Calculated properties

Task: estimate the r2SCAN+rVV10 result for bis(N,N'-diisopropylacetamidinato)iron adsorbed on α-cristobalite SiO2(101) with 4.9 single silanols per nm² (coverage 0.61 per nm², intact) (remark: this method missed its lab check).
Answer: adsorption energy (negative if bound) -1.26 eV

Task: estimate the r2SCAN+rVV10 result for BMe3 adsorbed on bare Ru(0001) (intact molecule, surface coverage 0.99 nm^-2) (remark: this method missed its lab check).
Answer: adsorption energy (negative if bound) -1.37 eV

Q: What does rev-vdW-DF2//r2SCAN+rVV10 give for BF3/graphene (freestanding) (intact molecule, surface coverage 0.77 nm^-2) (remark: not checked against measurements)?
A: The adsorption energy (negative if bound) is -0.21 eV.

Task: estimate the r2SCAN+rVV10 result for the H2O2 adsorption complex on OH-covered amorphous Al2O3, with 7.2 OH groups/nm² (intact molecule, surface coverage 0.90 nm^-2) (remark: not checked against measurements; one small patch, and a learned potential made the glass; the surface is metastable, as it has a lower form).
Answer: adsorption energy (negative if bound) -1.35 eV

Task: estimate the r2SCAN+rVV10//rev-vdW-DF2 result for SiCl3F/NiSi2(111) (Si-terminated) (remark: the same calculation in rev-vdW-DF2 missed its lab check).
Answer: adsorption energy E_ads (negative = bound) -0.41 eV and ΔE_form (ref. HF(g), SiH4(g), HCl(g), H2(g)) -4.27 eV

Q: What does rev-vdW-DF2 give for CO* on Si-terminated tetragonal MoSi2(112) precovered with 15.7 Si*/nm² (in-plane cell area 1.65 nm²) (remark: this method missed its lab check on clean surfaces; the surface itself rearranges; the layer rearranges into a lower form than its reference; the search may have missed a lower arrangement of the layer; the layer is metastable)?
A: The adsorption energy E_ads (negative = bound) is -1.02 eV.

Q: What does RPBE//rev-vdW-DF2 give for N2 on the (110) surface of molybdenum precovered with 16.9 silicon atoms per nm² (in-plane cell area 1.12 nm²) (remark: the same calculation in rev-vdW-DF2 missed its lab check on clean surfaces)?
A: The adsorption energy E_ads (negative = bound) is 0.06 eV.

Task: estimate the r2SCAN+rVV10 result for acetone adsorbed on bare Ir(111) (intact molecule, surface coverage 0.98 nm^-2) (remark: this method missed its lab check).
Answer: adsorption energy (negative if bound) -0.92 eV